Crystal & Case & Method & Remark & Vertical photoionization energy (electron release from charge -3) [eV] \\
\hline
baddeleyite-type hafnium oxide & Ru$_{\mathrm{Hf}}$, net spin 0 μB at charge -2 and 1 μB at charge -3 & DD-r²SCAN & a lower electronic state was found; one charge is never the lowest (negative U); such values missed their lab check & 3.61 \\